DFT results

NiCp2 adsorbed on hydroxylated α-Al2O3(0001), with 15.3 bridging OH per nm², coverage 0.73 per nm², intact by r²SCAN+rVV10 => d_min(H_ads···O_surf), nonbonded 2.27 Å, largest change in d(Ni–C) from the free to the adsorbed molecule 0.012 Å
SiH(NMe2)3 adsorbed on amorphous SiO2 with 4.1 Si-CH3 per nm², coverage 0.69 per nm², intact by r²SCAN+rVV10 (remark: one small patch, and a learned potential made the glass) => d_min(H_ads···O_surf), nonbonded 2.50 Å